DFT results

compound, symmetry, functional, remark, result
InGa4BAs6, Pm, DFT-HSE06, -, photon energy at which the absorption coefficient reaches 10 μm⁻¹ 2.456 eV; R at 589 nm 33.68 %; index of refraction at 589 nm 3.753; extinction coefficient at 589 nm 0.215; index of refraction at 193 nm 1.730; extinction coefficient at 193 nm 2.892
Zr5Ti4Ir4, I4/m, DFT-PBEsol, without LO-TO splitting, highest Γ-point phonon frequency 302 cm-1